Simulation summary

1. monoclinic Pb4Sn4Se3Te5 (Cm), Ge on the Pb site (Ge_{Pb}) (site 1 of 3), 1 in every 8 substituted: r2SCAN lattice constant a 15.74 Å, lattice constant b 8.861 Å, lattice constant c 7.698 Å, mean distance from the doped site to its 6 nearest neighbours 3.140 Å, change in volume per atom -0.206 %
2. CrSiTe3 (R-3), B substituting for Si, 1 in 6: r2SCAN+D3(BJ) lattice constant a 6.785 Å, lattice constant c 20.00 Å, mean distance from the doped site to its 4 nearest neighbours 2.188 Å, change in volume per atom -4.011 %
3. monoclinic HfSi2 (C2/c), In on the Si site (In_{Si}) (next to 4 Hf and 4 Si), 1 in every 20 substituted: r2SCAN lattice constant a 3.685 Å, lattice constant b 14.67 Å, lattice constant c 3.656 Å, mean distance from the doped site to its 8 nearest neighbours 2.787 Å, change in volume per atom 1.722 %
4. trigonal BaSi2 (P-3m1): r2SCAN lattice constant a 4.057 Å, lattice constant c 5.378 Å [experiment: a = 4.047, c = 5.33 Å (high-pressure form, EuGe2 type, X-ray diffraction)]
5. double perovskite MgLa2GeO6, Eu on the La site (Eu_{La}), 1 in every 6 substituted: PBEsol lattice constant a 5.500 Å, lattice constant c 13.22 Å, mean distance from the doped site to its 3 nearest neighbours 2.341 Å, change in volume per atom -0.678 %
6. triclinic ZnAl2Se3Te (P1), Cu on the Zn site (Cu_{Zn}), 1 in every 5 substituted: HSE06 lattice constant a 5.719 Å, lattice constant b 5.746 Å, lattice constant c 6.749 Å, mean distance from the doped site to its 4 nearest neighbours 2.486 Å, change in volume per atom -0.374 %
7. rhombohedral Rh2Cu2Zn3 (R-3m), Ru on the Rh site (Ru_{Rh}), Ru doping level: 25%: r2SCAN lattice constant a 4.158 Å, lattice constant c 18.10 Å, mean distance from the doped site to its 14 nearest neighbours 2.728 Å, change in volume per atom 0.106 %
8. trigonal AlB2P3 (P3m1), Si on the P site (Si_{P}) (site 4 of 6), 1 in every 18 substituted: r2SCAN lattice constant a 3.367 Å, lattice constant c 17.50 Å, mean distance from the doped site to its nearest neighbour 1.990 Å, change in volume per atom -0.335 %
9. trigonal YScIr (P31m), La on the Y site (La_{Y}), 1 in every 9 substituted: r2SCAN lattice constant a 7.150 Å, lattice constant c 4.460 Å, mean distance from the doped site to its 15 nearest neighbours 3.400 Å, change in volume per atom 0.871 %
10. monoclinic Sc7AlN8 (P2/m): r2SCAN lattice constant a 5.469 Å, lattice constant b 3.152 Å, lattice constant c 10.45 Å
11. rhombohedral ScGa3Al2N6 (R3): r2SCAN lattice constant a 5.591 Å, lattice constant c 15.25 Å
12. monoclinic LiNbO3 (Pm), N on the O site (N_{O}) (2-fold site), 1 in every 18 substituted: r2SCAN lattice constant a 3.900 Å, lattice constant b 3.909 Å, lattice constant c 4.128 Å, mean distance from the doped site to its nearest neighbour 1.886 Å, change in volume per atom 0.512 %
13. rhombohedral Cu2SnCl6 (R3): HSE06+D3 lattice constant a 6.413 Å, lattice constant c 18.36 Å, density 3.494 g/cm³, mean distance to the nearest neighbour 2.275 Å, mean spacing of the layers 6.119 Å
14. perovskite CaTiO3 (Pnma), H on the O site (H_{O}) (5-fold site), 1 in every 24 substituted: r2SCAN lattice constant a 5.453 Å, lattice constant b 7.631 Å, lattice constant c 5.369 Å, mean distance from the doped site to its 2 nearest neighbours 2.047 Å, change in volume per atom 0.283 %
15. monoclinic BaHfSn2O7 (C2): HSE06 lattice constant a 7.595 Å, lattice constant b 9.095 Å, lattice constant c 5.201 Å, density 6.224 g/cm³, mean distance to the nearest neighbour 2.005 Å, mean distance from Hf to its 6 nearest neighbours 2.086 Å
16. davemaoite (CaSiO3) (Pm-3m), Fe on the Ca site (Fe_{Ca}), 1 in every 8 substituted: r2SCAN lattice constant a 3.567 Å, change in volume per atom -0.711 %
17. monoclinic Ba5Sr2Ca5 (C2/m), La on the Sr site (La_{Sr}), 1 in every 6 substituted: r2SCAN lattice constant a 14.10 Å, lattice constant b 6.707 Å, lattice constant c 14.08 Å, mean distance from the doped site to its 14 nearest neighbours 4.291 Å, change in volume per atom -1.569 %
18. beta-RbCrCl3 (C2/m): HSE06 (remark: not the ground state) lattice constant a 12.39 Å, lattice constant b 7.118 Å, lattice constant c 6.479 Å, density 2.850 g/cm³, mean distance to the nearest neighbour 2.577 Å, β of the conventional cell 96.01 °
19. monoclinic Hf2CoSn (P2_1/m): r2SCAN lattice constant a 5.707 Å, lattice constant b 3.671 Å, lattice constant c 7.754 Å, density 11.43 g/cm³, mean distance to the nearest neighbour 2.587 Å, mean distance from Sn to its 9 nearest neighbours 2.923 Å
20. orthorhombic GaAl3PSb3 (Amm2): r2SCAN lattice constant a 4.230 Å, lattice constant b 8.484 Å, lattice constant c 11.97 Å
21. trigonal MnHfAs2 (P-3m1): r2SCAN lattice constant a 3.758 Å, lattice constant c 12.42 Å
22. rhombohedral CrTiSiN (R3m): r2SCAN lattice constant a 2.929 Å, lattice constant c 19.01 Å, density 5.007 g/cm³, mean distance to the nearest neighbour 2.173 Å, shortest distance between two atoms 1.987 Å
23. orthorhombic AlNbO4 (P2_12_12): HSE06 lattice constant a 4.492 Å, lattice constant b 4.928 Å, lattice constant c 5.469 Å, density 5.044 g/cm³, mean distance to the nearest neighbour 1.912 Å, shortest distance between two atoms 1.872 Å
24. monoclinic Pt2Te3 (C2/m), Ga on the Pt site (Ga_{Pt}) (next to 3 Pt and 3 Te), 1 in every 12 substituted: r2SCAN lattice constant a 6.982 Å, lattice constant b 4.030 Å, lattice constant c 17.95 Å, mean distance from the doped site to its 6 nearest neighbours 2.727 Å, change in volume per atom 0.726 %